DFT results

With PBE, we obtain for ScInN2 [R-3m] (+1.2% biaxial strain in the (0001) plane) a volume of 12.4 Å³/atom.

With PBEsol, we obtain for Cd2Hg2Se3Te [Pm, #6] (+6.75% [100]/[001] shear strain) an energy relative to the unstrained cell of 4.963 meV/atom and a shear stress of 0.780 GPa.

With LDA, we obtain for LiSi2N3 [Cmc2_1, #36] (+3.38% [100]/[001] shear strain) (remark: without LO-TO splitting) a highest zone-center phonon frequency of 1070 cm-1.

Calculations on AlB3N4 [P-4m2, #115] (-1.5% equibiaxial strain in (110)) with LDA yield a hole mass (harmonic mean over directions) of 0.854 m_e, an energy relative to the unstrained cell of 6.822 meV/atom and a mean in-plane stress, positive in tension of -10.65 GPa.

Calculations on CdSnO2 [P4mm, #99] (at p = 4.5 GPa) with r2SCAN+rVV10 yield a volume of 15.1 Å³/atom.

Calculations on Sn6SSe3Te2 [C2/m] with optB86b-vdW (remark: doubtful: it includes the strain energy of another functional's geometry) yield a formation energy of -0.43 eV/atom.

With PBEsol, we obtain for ordered Pd2Ge0.25Si0.75 [Pm, #6] a density of 9.838 g/cm³, a mean distance to the nearest neighbour of 2.400 Å, a lattice constant a of 6.262 Å, a lattice constant b of 3.702 Å, a lattice constant c of 7.342 Å and a β of the conventional cell of 90.18 °.

Calculations on Li2TaNbO6 [R-3, #148] (+0.75% [1-100] uniaxial strain) with PBE (remark: doubtful) yield a hole mass (harmonic mean over directions) of 1.861 m_e.

Calculations on an isolated sheet of YTe2I2 with r2SCAN+SOC yield an electron affinity of 4.51 eV.

With PBEsol, we obtain for Cs2PdF6 [Fm-3m, #225] a calculated band gap of 2.25 eV.

Calculations on calcium metastannate [R-3, #148] (at p = 12 GPa) with PBE+D3(BJ) yield a mean electron effective mass of 0.39 m_e.

With r2SCAN, we obtain for an isolated sheet of ZnTeMoO6 an electron affinity of 4.76 eV.